First-principles data

r²SCAN gives ScInGa2Al4P8 (Pm, no. 6) a theoretical density of 3.134 g cm⁻³, an average distance from each atom to its closest neighbor of 2.384 Å, a lattice parameter a of 6.437 Å, a b lattice parameter of 3.921 Å, a c of 13.75 Å and an interaxial angle β in the conventional cell of 90.16 deg.